Simulation summary

r²SCAN gives Ga7Zn5 in No. 12 an electronic DOS at the Fermi energy of 0.31 per eV per atom.

r²SCAN gives N6Ta2Y3 in No. 139 an electronic DOS at the Fermi energy of 0.11 per eV per atom.

r²SCAN predicts that AgCaGa3 in No. 63 has an electronic DOS at the Fermi energy of 0.32 per eV per atom.

r²SCAN predicts that CSeV2 in No. 194 has an electronic DOS at the Fermi energy of 0.65 per eV per atom.

r²SCAN gives Pd2SnTe in No. 14 an electronic DOS at the Fermi energy of 0.33 per eV per atom.

r²SCAN gives Ge2YZn2 in No. 63 an electronic DOS at the Fermi energy of 0.26 per eV per atom.

r²SCAN predicts that Ir3La2Sb4 in No. 62 has an electronic DOS at the Fermi energy of 0.58 per eV per atom.

r²SCAN predicts that O6Pt2Ra in No. 162 has an electronic DOS at the Fermi energy of 0.088 per eV per atom.

r²SCAN gives Ga4PtY in No. 63 an electronic DOS at the Fermi energy of 0.26 per eV per atom.

r²SCAN predicts that Ba3Sn9Bi2 in Immm has an electronic DOS at the Fermi energy of 0.44 per eV per atom.

r²SCAN predicts that CsCl-type LaHg in Pm-3m has an electronic DOS at the Fermi energy of 1.06 per eV per atom.

r²SCAN gives ordered Hf0.5Zr1.5BiP in No. 156 an electronic DOS at the Fermi energy of 0.25 per eV per atom.

r²SCAN predicts that Ti6IrGa5 in Immm has an electronic DOS at the Fermi energy of 0.65 per eV per atom.

r²SCAN gives GaLa2Pd6Si in No. 59 an electronic DOS at the Fermi energy of 0.50 per eV per atom.

r²SCAN gives Sr8NiAu2 in C2/m an electronic DOS at the Fermi energy of 0.67 per eV per atom.

r²SCAN gives CuPt in No. 187 an electronic DOS at the Fermi energy of 0.39 per eV per atom.

r²SCAN gives NbRh3Sn2 in No. 74 an electronic DOS at the Fermi energy of 0.38 per eV per atom.

r²SCAN predicts that Co2ZnZr8 in No. 12 has an electronic DOS at the Fermi energy of 0.53 per eV per atom.

r²SCAN predicts that Zn5GaAl6 in P2/m has an electronic DOS at the Fermi energy of 0.30 per eV per atom.

r²SCAN predicts that IrNbPdTa in No. 47 has an electronic DOS at the Fermi energy of 0.71 per eV per atom.

r²SCAN predicts that As3GaLa2Pt4 in No. 115 has an electronic DOS at the Fermi energy of 0.37 per eV per atom.

r²SCAN gives CuNi4Pd5 in No. 123 an electronic DOS at the Fermi energy of 1.12 per eV per atom.

r²SCAN predicts that Sc2SnGe in P21/m has an electronic DOS at the Fermi energy of 0.48 per eV per atom.

r²SCAN predicts that BaBi(CO3)2 in C2/c has an electronic DOS at the Fermi energy of 0.019 per eV per atom.